Calculated properties

We ran r2SCAN on orthorhombic BGa4Sb5 [No. 44] (remark: doubtful) and found that its electron effective mass m* is 0.05 m0.

We ran vdW-DF-cx on TlNO3 [R3m] (remark: doubtful: it relaxed to a cell whose proportions differ from the given one's by over 8%) and found that its calculated band gap is 2.66 eV.

When tetragonal AuCoP [No. 129] (same cell size and shape as RhCoP) is calculated with PBEsol+DMFT, the largest screened d-shell local moment in the paramagnetic phase is 0.098 μ_B, the largest unscreened (instantaneous) d-shell local moment is 1.319 μ_B and the quasiparticle mass enhancement is 1.148.

We ran LAK on tetragonal As2CdPb [No. 115] and found that its calculated band gap is 0.00 eV.

When NiCoGa2 [P4/mmm] is calculated with r²SCAN+rVV10, the density of states N(E) averaged over approximately E_F ± 0.2 eV is 0.412 states/eV per atom and the mean carrier speed at the Fermi energy is 4.789 10⁵ m/s.

When alpha-cadmium sulfate (at 8 GPa) is calculated with PET-OMAD-S (machine-learned potential) (remark: without LO-TO splitting), the highest phonon wavenumber at q = 0 (without LO–TO splitting) is 1148 cm-1.

We ran HSE06+D3(BJ) on monoclinic S5SeZr3 [No. 8] and found that its heat of formation is -1.81 eV atom⁻¹.

When CaPdF6 [Fm-3m] (+3% biaxial strain in the (111) plane) is calculated with LDA, the total energy per atom referenced to zero strain is 3.525 meV/atom and the direction-averaged in-plane stress σ_ip (positive for tension) is 1.161 GPa.

We ran r2SCAN on orthorhombic Al4Cu2Rh [No. 65] and found that its V/N is 14.2 Å³ per atom.

When CaMgAl4 [F-43m] is calculated with HSE06, the density of states N(E) averaged over approximately E_F ± 0.2 eV is 0.415 states/eV per atom.

We ran PET-OMat-S (machine-learned potential) on monoclinic Mg4S2SeTe [No. 6] and found that its V/N is 26.5 Å³ per atom.

When beta-tungsten monoboride (+1% [001] uniaxial strain) is calculated with PBEsol (remark: without LO-TO splitting), the highest phonon wavenumber at q = 0 (without LO–TO splitting) is 651 cm-1.

We ran HSE12s on tetragonal AgAu2In2Sn [No. 115] and found that its bulk modulus K is 69 GPa.

We ran r2SCAN on hexagonal zinc metatitanate (biaxial ε_∥ = -1.2%, (0001) plane) (remark: without LO-TO splitting) and found that its highest phonon wavenumber at q = 0 (without LO–TO splitting) is 721 cm-1.

When tetragonal Cs4LiNa3Se4 [No. 121] is calculated with mBJ, the hole effective mass (harmonic mean over directions) is 1.492 m0.

When monoclinic Ag2Ga2S3Te [No. 5] (biaxial ε_∥ = +1.5%, (001) plane) is calculated with LDA, the V/N is 22.7 Å³ per atom.